DFT results

EI fragmentation of gaseous Zn(OAc) to Zn⁺ (Zn(OAc) + e⁻ → Zn⁺ + OAc + 2e⁻) | r2SCAN-D4//ωB97X-D3(BJ) (remark: not checked against measurements) | thermochemical onset at 0 K 11.40 eV